crystal  symmetry  system  method  remark  result  experiment
Co2Ir2C  P4/mmm  -  PW91  doubtful: it includes the strain energy of another functional's geometry  energy relative to the composition-weighted average of Co4C and Ir4C in their Pm-3m forms -44.96 meV atom⁻¹  -
(110)-oriented cubic mercury(II) telluride surface  F-43m  film thickness 9.3 Å  DFT (PBEsol)  -  calculated smallest valence-to-conduction band gap at the same k-point 0.625 eV  bulk HgTe (zincblende, F-43m): band gap = 0.0 eV (298 K, zero-gap, direct)
ordered Hf0.25Zr0.75SiS  I4mm  -  PET-OMat-S+D3(BJ) (machine-learned potential)  -  average volume per atom 16.4 Å³ per atom  -
Pt3Zn  -  film, in (111) orientation,, thickness ≈ 9 Å  revPBE  -  electron work function 5.03 eV  -